DFT results

compound, symmetry, case, method, quadrupole splitting (QS) at the Au site [mm/s], Au-site V_zz [×10²¹ V/m²], EFG asymmetry parameter η at the Au site
LaAgAu₄, F4̄3m, Mössbauer hyperfine parameters of 197Au, r²SCAN, -2.37, -22.3, 0.00
Ac₂AuIrO₈, P1̄, Mössbauer hyperfine parameters of 197Au, r²SCAN, -2.55, -21.0, 0.96